Computed values

compound, case, method, remark, result
bare Ru(0001), "reaction CoCp2 → C10H9Co* + H* (by C-H scission; CoCp2 = bis(cyclopentadienyl)cobalt) at a full inhibitor layer of bis(dimethylamino)dimethylsilane (bound by SiMe2(NMe2)2 → SiC6H17N2* + ½ H2; 1.9 per nm²), 1.57 nm² cell, gas at 10 Pa", transition-state theory on optB88-vdW//r2SCAN+rVV10, "not checked against measurements; assumes that the H is carried off; the inhibitors move aside, over an unknown barrier; with estimated vibrations", "log10 of the net rate per site in s⁻¹ at 150 °C, ignoring competing reactions -4.9; log10 of the net rate per site in s⁻¹ at 250 °C, ignoring competing reactions -4.1; log10 of the net rate per site in s⁻¹ at 350 °C, ignoring competing reactions -3.5"
clean TiN(100) surface, "reaction GaMe3 → GaMe2* + Me* (GaMe3 = trimethylgallium) at a full inhibitor layer of butanethiol (bound by BuSH → C4H9S* + ½ H2; 5.6 per nm²), 1.78 nm² supercell, gas pressure 10 Pa", transition-state theory on optB88-vdW//r2SCAN+rVV10, "not checked against measurements; from a constrained structure, not a true saddle; its electronic state is in doubt; the final products' energy is unknown; the inhibitors move aside, over an unknown barrier; the reference layer relaxed to a lower form; with estimated vibrations", "log10 of the net rate per site in s⁻¹ at 150 °C, ignoring competing reactions -41.4; log10 of the net rate per site in s⁻¹ at 250 °C, ignoring competing reactions -33.8; log10 of the net rate per site in s⁻¹ at 350 °C, ignoring competing reactions -28.5"
Mo(110) (clean surface), "reaction [C6H17N2Si]* + Mo(PhEt)2 → [C6H17N2Si]Mo(PhEt)* + PhEt (Mo(PhEt)2 = bis(ethylbenzene)molybdenum) at a full inhibitor layer of bis(dimethylamino)dimethylsilane (bound by SiMe2(NMe2)2 → SiC6H17N2* + ½ H2; 2.0 per nm²), 1.54 nm² supercell, gas pressure 10 Pa", transition-state theory on r2SCAN+rVV10, not checked against measurements; a structure isn't fully relaxed; an unconfirmed saddle; with estimated vibrations, "log10 of the net rate per site in s⁻¹ at 150 °C, ignoring competing reactions -23.7; log10 of the net rate per site in s⁻¹ at 250 °C, ignoring competing reactions -18.4; log10 of the net rate per site in s⁻¹ at 350 °C, ignoring competing reactions -14.8"
"Si0.5Ge0.5(100)-(2×1), with one H on each dimer atom", "reaction Ge-H* + SiH3Cl → Ge-Cl* + SiH4, 1.22 nm² cell, gas at 10 Pa", transition-state theory on rev-vdW-DF2//r2SCAN+rVV10, this method missed its lab check on sticking probabilities; one random arrangement of the alloy, "log10 of the net rate per site in s⁻¹ at 150 °C, ignoring competing reactions -13.0; log10 of the net rate per site in s⁻¹ at 250 °C, ignoring competing reactions -10.3; log10 of the net rate per site in s⁻¹ at 350 °C, ignoring competing reactions -8.4; log10 of the net rate per site in s⁻¹ at 450 °C, ignoring competing reactions -7.0"
a-Al2O3 with an OH site density of 7.2 sites/nm², "reaction C6H15OSi* + H2 → C6H16OSi + H* at a full inhibitor layer of butyl(dimethylamino)dimethylsilane (bound by SiMe2(nBu)(NMe2) + H* → SiC6H15* + C2H7N; 2.7 per nm²), 1.11 nm² supercell, gas pressure 10 Pa", transition-state theory on r2SCAN+rVV10, this method missed its lab check on layers' densities and losses; one patch of a glass that a learned potential made; the slab has a lower form, "log10 of the net rate per site in s⁻¹ at 150 °C, ignoring competing reactions -19.7; log10 of the net rate per site in s⁻¹ at 250 °C, ignoring competing reactions -15.4; log10 of the net rate per site in s⁻¹ at 350 °C, ignoring competing reactions -12.5; log10 of the net rate per site in s⁻¹ at 450 °C, ignoring competing reactions -10.5"
Rh(111) (clean surface), "reaction Hf(NMe2)4 → Hf(NMe2)3* + NMe2* (Hf(NMe2)4 = tetrakis(dimethylamido)hafnium) at a full inhibitor layer of butanethiol (bound by BuSH → C4H9S* + ½ H2; 7.0 per nm²), 0.99 nm² supercell, gas pressure 10 Pa", transition-state theory on rev-vdW-DF2//r2SCAN+rVV10, "not checked against measurements; a structure isn't fully relaxed; a surface atom is drawn up, over an unknown barrier; from a constrained structure, not a true saddle; its electronic state is in doubt; r2SCAN+rVV10's magnetism here may be an artefact; the final products' energy is unknown; the top may be a constrained point on the way into the layer; with estimated vibrations", "log10 of the net rate per site in s⁻¹ at 150 °C, ignoring competing reactions -63.9; log10 of the net rate per site in s⁻¹ at 250 °C, ignoring competing reactions -53.0; log10 of the net rate per site in s⁻¹ at 350 °C, ignoring competing reactions -45.5"
a-HfO2 with an OH site density of 6.7 sites/nm², "reaction O-H* + Hf(NEtMe)4 → O-Hf(NEtMe)3* + HNEtMe (Hf(NEtMe)4 = tetrakis(ethylmethylamido)hafnium) at a full inhibitor layer of ethanol (bound by EtOH + OH* → C2H5O* + H2O; 5.9 per nm²), 1.19 nm² supercell, gas pressure 10 Pa", transition-state theory on optB88-vdW//r2SCAN+rVV10, "not checked against measurements; a lower path may exist; crowded by its periodic images; from a constrained structure, not a true saddle; one patch of a glass that a learned potential made; the final products' energy is unknown; with estimated vibrations", "log10 of the net rate per site in s⁻¹ at 150 °C, ignoring competing reactions -58.0; log10 of the net rate per site in s⁻¹ at 250 °C, ignoring competing reactions -48.3; log10 of the net rate per site in s⁻¹ at 350 °C, ignoring competing reactions -41.7"
a-Si3N4 with 4.3 NH2/nm² and 4.3 NH/nm², "reaction [C2H3O2]* + MoCp2H2 → H* + [C2H3O2]MoH(C5H5)2 (MoCp2H2 = bis(cyclopentadienyl)dihydridomolybdenum) at a full inhibitor layer of acetic acid (bound by AcOH + NH2* → C2H3O2* + NH3; 4.3 per nm²), 1.16 nm² supercell, gas pressure 10 Pa", transition-state theory on rev-vdW-DF2//r2SCAN+rVV10, not checked against measurements; its edge-sharing tetrahedra may be unusually reactive; one patch of a glass that a learned potential made; the slab has a lower form; with estimated vibrations, "log10 of the net rate per site in s⁻¹ at 150 °C, ignoring competing reactions -31.3; log10 of the net rate per site in s⁻¹ at 250 °C, ignoring competing reactions -25.7; log10 of the net rate per site in s⁻¹ at 350 °C, ignoring competing reactions -21.8"
a-SiO2 with an OH site density of 4.1 sites/nm², "reaction O-H* + HfCp(NMe2)3 → O-Hf(C5H5)(NMe2)2* + HNMe2 (HfCp(NMe2)3 = (cyclopentadienyl)tris(dimethylamido)hafnium) at a full inhibitor layer of (dimethylamino)dimethyl(octyl)silane (bound by SiMe2(nOct)(NMe2) + H* → SiC10H23* + C2H7N; 2.8 per nm²), 1.45 nm² supercell, gas pressure 10 Pa", transition-state theory on r2SCAN+rVV10, "not checked against measurements; from a constrained structure, not a true saddle; one patch of a glass that a learned potential made; the final products' energy is unknown; the slab has a lower form; with estimated vibrations", "log10 of the net rate per site in s⁻¹ at 150 °C, ignoring competing reactions -51.1; log10 of the net rate per site in s⁻¹ at 250 °C, ignoring competing reactions -42.3; log10 of the net rate per site in s⁻¹ at 350 °C, ignoring competing reactions -36.3"
W(110) (clean surface), "reaction [C4H9S]* + Zr(NMe2)4 → NMe2* + [C4H9S]Zr(NMe2)3 (Zr(NMe2)4 = tetrakis(dimethylamido)zirconium) at a full inhibitor layer of butanethiol (bound by BuSH → C4H9S* + ½ H2; 6.1 per nm²), 1.48 nm² supercell, gas pressure 10 Pa", transition-state theory on optB88-vdW//r2SCAN+rVV10, "not checked against measurements; an inhibitor lifts off the surface, over an unknown barrier; from a constrained structure, not a true saddle; the final products' energy is unknown; with estimated vibrations", "log10 of the net rate per site in s⁻¹ at 150 °C, ignoring competing reactions -91.7; log10 of the net rate per site in s⁻¹ at 250 °C, ignoring competing reactions -75.5; log10 of the net rate per site in s⁻¹ at 350 °C, ignoring competing reactions -64.5"
"bare NiSi(010), in the setting Pnma, whose b is the shortest axis", "reaction Ru(EtCp)2 → Ru(EtCp)* + EtCp* (Ru(EtCp)2 = bis(ethylcyclopentadienyl)ruthenium) at a full inhibitor layer of (dimethylamino)trimethylsilane (bound by SiMe3(NMe2) → SiC5H14N* + ½ H2; 0.9 per nm²), 1.13 nm² cell, gas at 10 Pa", transition-state theory on r2SCAN+rVV10, "not checked against measurements; from a constrained structure, not a true saddle; the slab has a lower form; with estimated vibrations", "log10 of the net rate per site in s⁻¹ at 150 °C, ignoring competing reactions -9.6; log10 of the net rate per site in s⁻¹ at 250 °C, ignoring competing reactions -8.0; log10 of the net rate per site in s⁻¹ at 350 °C, ignoring competing reactions -6.9"
a-TiO2 with an OH site density of 4.1 sites/nm², "reaction O-H* + Si(nPr)(OMe)3 → O-Si(nPr)(OMe)2* + MeOH (Si(nPr)(OMe)3 = trimethoxy(propyl)silane), 1.46 nm² supercell, gas pressure 10 Pa", transition-state theory on optB88-vdW//r2SCAN+rVV10, r2SCAN+rVV10 missed its lab check on sticking probabilities; one patch of a glass that a learned potential made; the saddle covers only part of the step; the saddle may be that of another motion, "log10 of the net rate per site in s⁻¹ at 150 °C, ignoring competing reactions 4.2; log10 of the net rate per site in s⁻¹ at 250 °C, ignoring competing reactions 3.6; log10 of the net rate per site in s⁻¹ at 350 °C, ignoring competing reactions 2.5; log10 of the net rate per site in s⁻¹ at 450 °C, ignoring competing reactions 1.7"
Cu(111) (clean surface), "reaction HfCp(NMe2)3 → Hf(C5H5)(NMe2)2* + NMe2* (HfCp(NMe2)3 = (cyclopentadienyl)tris(dimethylamido)hafnium) at a full inhibitor layer of isopropanol (bound by iPrOH → C3H7O* + ½ H2; 3.4 per nm²), 1.48 nm² supercell, gas pressure 10 Pa", transition-state theory on optB88-vdW//r2SCAN+rVV10, "not checked against measurements; the inhibitors move aside, over an unknown barrier; the product can fall back, so it assumes a further step that takes 1 s; with estimated vibrations", "log10 of the net rate per site in s⁻¹ at 150 °C, ignoring competing reactions -32.9; log10 of the net rate per site in s⁻¹ at 250 °C, ignoring competing reactions -29.9; log10 of the net rate per site in s⁻¹ at 350 °C, ignoring competing reactions -27.8"
bare cubic-phase TaN(100) with a distortion, "reaction Ru(chd)(CO)3 → C9H7O3Ru* + H* (by C-H scission, on the surface's metal atoms; Ru(chd)(CO)3 = tricarbonyl(1,3-cyclohexadiene)ruthenium), 1.54 nm² supercell, gas pressure 10 Pa", transition-state theory on rev-vdW-DF2//r2SCAN+rVV10, this method missed its lab check on sticking probabilities; a structure isn't fully relaxed; assumes that the H is carried off; its electronic state is in doubt; other bonds change too; the ideal slab's distortion is peculiar to this cell, "log10 of the net rate per site in s⁻¹ at 150 °C, ignoring competing reactions 0.0; log10 of the net rate per site in s⁻¹ at 250 °C, ignoring competing reactions 2.5; log10 of the net rate per site in s⁻¹ at 350 °C, ignoring competing reactions 3.9; log10 of the net rate per site in s⁻¹ at 450 °C, ignoring competing reactions 4.1"
native-oxide model for ruthenium consisting of a disordered RuO2 layer on Ru(0001) with 3.8 OH per square nanometre, "reaction [C2H3O2]* + Ru(EtCp)2 → EtCp* + [C2H3O2]Ru(EtCp)* (Ru(EtCp)2 = bis(ethylcyclopentadienyl)ruthenium) at a full inhibitor layer of acetic acid (bound by AcOH + OH* → C2H3O2* + H2O; 3.8 per nm²), less one molecule per cell,, 1.57 nm² supercell, gas pressure 10 Pa", transition-state theory on rev-vdW-DF2//r2SCAN+rVV10, "not checked against measurements; a product has no bond to the surface, and might desorb; from a constrained structure, not a true saddle; its electronic state is in doubt; one patch of a glass that a learned potential made; the product can fall back, so it assumes a further step that takes 1 s; the reference layer relaxed to a lower form; with estimated vibrations", "log10 of the net rate per site in s⁻¹ at 150 °C, ignoring competing reactions -37.7; log10 of the net rate per site in s⁻¹ at 250 °C, ignoring competing reactions -33.3; log10 of the net rate per site in s⁻¹ at 350 °C, ignoring competing reactions -30.3"
"Cu2O(100) with bridging OH at an areal density of 5.6/nm², standing in for copper's native oxide", "reaction Ru(cymene)(chd) → C16H21Ru* + H* (by C-H scission, and then H2O leaves to the gas, taking the surface's OH with it; Ru(cymene)(chd) = (1,3-cyclohexadiene)(p-cymene)ruthenium), 1.43 nm² supercell, gas pressure 10 Pa", transition-state theory on rev-vdW-DF2//r2SCAN+rVV10, this method missed its lab check on sticking probabilities; a lower path may exist; an upper limit; crowded by its periodic images, "log10 of the net rate per site in s⁻¹ at 150 °C, ignoring competing reactions -7.2; log10 of the net rate per site in s⁻¹ at 250 °C, ignoring competing reactions -6.2; log10 of the net rate per site in s⁻¹ at 350 °C, ignoring competing reactions -5.5; log10 of the net rate per site in s⁻¹ at 450 °C, ignoring competing reactions -4.9"
wurtzite CoO(0001) with 5.7 bridging OH per nm² (a model of cobalt's native oxide), "reaction O-[C3H9Si]* + Hf(NMe2)4 → O-Hf(NMe2)3* + [C3H9Si]NMe2 (Hf(NMe2)4 = tetrakis(dimethylamido)hafnium) at a full inhibitor layer of (dimethylamino)trimethylsilane (bound by SiMe3(NMe2) + H* → SiC3H9* + C2H7N; 2.8 per nm²), less one molecule per cell,, 1.40 nm² cell, gas at 10 Pa", transition-state theory on optB88-vdW//r2SCAN+rVV10, not checked against measurements; this method nearly closes the oxide's gap; with estimated vibrations, "log10 of the net rate per site in s⁻¹ at 150 °C, ignoring competing reactions -9.2; log10 of the net rate per site in s⁻¹ at 250 °C, ignoring competing reactions -8.9; log10 of the net rate per site in s⁻¹ at 350 °C, ignoring competing reactions -8.6"
(0001)-oriented hexagonal La2O3 with a hydroxyl-terminated surface carrying 10.0 OH sites per nm², "reaction C4H9S* + H* → BuSH at a full inhibitor layer of butanethiol (bound by BuSH + OH* → C4H9S* + H2O; 5.8 per nm²), slab cell with a surface area of 1.20 nm²", transition-state theory on HSE06-D3(BJ)//r2SCAN+rVV10, "r2SCAN+rVV10 missed its lab check on layers' densities and losses; the loss may only thin the layer; the slab has a lower form; the surface has many forms, and lower ones may exist", "log10 of the net rate per site in s⁻¹ at 150 °C, ignoring competing reactions -0.8; log10 of the net rate per site in s⁻¹ at 250 °C, ignoring competing reactions 2.9; log10 of the net rate per site in s⁻¹ at 350 °C, ignoring competing reactions 5.3; log10 of the net rate per site in s⁻¹ at 450 °C, ignoring competing reactions 6.9"
"hydroxylated monoclinic ZrO2(-111), with 4.5 bridging OH per nm², carrying the product of O-H* + Ru(EtCp)(dmpd) → O-Ru(EtCp)* + Hdmpd", "reaction Ru(EtCp)* + H2 → RuH(EtCp)* + H* (with that H on an atom that held the fragment), 1.33 nm² supercell, gas pressure 10 Pa", transition-state theory on HSE06-D3(BJ)//r2SCAN+rVV10, "not checked against measurements; a barrierless path may exist; includes a rearrangement of the surface; the adsorbed and transition states count from slightly different forms of the surface; the product can fall back, so it assumes a further step that takes 1 s; the reference surface relaxed to a lower form; the surface rearranged as it relaxed; with estimated vibrations", "log10 of the net rate per site in s⁻¹ at 150 °C, ignoring competing reactions -0.9; log10 of the net rate per site in s⁻¹ at 250 °C, ignoring competing reactions -2.2; log10 of the net rate per site in s⁻¹ at 350 °C, ignoring competing reactions -3.5; log10 of the net rate per site in s⁻¹ at 450 °C, ignoring competing reactions -4.4"
Si(100)(2×1) saturated with one NH2/H pair per dimer (all NH2 on one side of the row), "reaction N-H* + MoCl5 → N-MoCl4* + HCl, 1.18 nm² supercell, gas pressure 10 Pa", transition-state theory on HSE06-D3(BJ)//r2SCAN+rVV10, r2SCAN+rVV10 missed its lab check on sticking probabilities; a higher saddle may lie on the way; includes a rearrangement of the surface; its electronic state is in doubt; other bonds change too; the adsorbed by-product has given its proton to another atom; the adsorbed molecule has a nearly broken bond; the saddle covers only part of the step; the saddle may be that of another motion, "log10 of the net rate per site in s⁻¹ at 150 °C, ignoring competing reactions -9.7; log10 of the net rate per site in s⁻¹ at 250 °C, ignoring competing reactions -4.9; log10 of the net rate per site in s⁻¹ at 350 °C, ignoring competing reactions -1.7; log10 of the net rate per site in s⁻¹ at 450 °C, ignoring competing reactions 0.4"
clean Ge(100)-p(2×2) with buckled dimers, "reaction Ge2H6 → GeH2(GeH3)* + H*, 1.28 nm² supercell, gas pressure 10 Pa", transition-state theory on r2SCAN+rVV10, "this method missed its lab check on sticking probabilities; a lower path may exist; the product can fall back, so it assumes a further step that takes 1 s", "log10 of the net rate per site in s⁻¹ at 150 °C, ignoring competing reactions 2.0; log10 of the net rate per site in s⁻¹ at 250 °C, ignoring competing reactions 1.6; log10 of the net rate per site in s⁻¹ at 350 °C, ignoring competing reactions 0.9; log10 of the net rate per site in s⁻¹ at 450 °C, ignoring competing reactions -0.8"
"amorphous MoO3 surface bearing 4.1 OH groups per square nanometer, a model of the native oxide on Mo metal", "reaction [C2H5O]* + Ru(tmm)(CO)3 → [C2H5O]Ru(tmm)(CO)2* + CO (Ru(tmm)(CO)3 = tricarbonyl(trimethylenemethane)ruthenium) at a full inhibitor layer of ethanol (bound by EtOH + OH* → C2H5O* + H2O; 3.4 per nm²), 1.46 nm² supercell, gas pressure 10 Pa", transition-state theory on r2SCAN+rVV10, not checked against measurements; a higher saddle may lie on the way; a structure isn't fully relaxed; no saddle was found; one patch of a glass that a learned potential made; the products lie above the transition state; with estimated vibrations, "log10 of the net rate per site in s⁻¹ at 150 °C, ignoring competing reactions -13.4; log10 of the net rate per site in s⁻¹ at 250 °C, ignoring competing reactions -10.5; log10 of the net rate per site in s⁻¹ at 350 °C, ignoring competing reactions -8.5"